First-principles data

Q: What does r2SCAN+rVV10 on rescaled r2SCAN geometries give for interstitial C in V2N [P-31m] (under 1 bar each of CH4 and H2, if no compound forms) (remark: not checked against measurements; the lowest interstitial has a host atom off its site, which may take a high barrier to reach; in the undisturbed crystal it would dissolve less, bind to vacancies more strongly and perhaps move faster)?
A: The base-10 logarithm of the solid solubility of carbon at 100 °C in atoms per matrix atom is -4.8.